| crystal | symmetry | case | observed | method | result |
|---|---|---|---|---|---|
| LaClF<sub>2</sub> | Cmcm | - | - | DFT (r2SCAN) | electronic permittivity by r2SCAN 3.00 |
| TlBeF<sub>3</sub> | Cm | spin polarisation off | - | r2SCAN+rVV10 | volume 17 Å³ per atom |
| inverse spinel magnesium gallate | Imma | - | - | DFT (r2SCAN) | magnetic moment 0.0 μB per atom |
| lutetium pyrosilicate | C2/m | - | density = 6.23 g/cm³ (thortveitite type, monoclinic) | DFT (r2SCAN) | density 6.24 g/cm³; energy above competing phases -20 meV/atom; cohesive energy 6.93 eV/atom |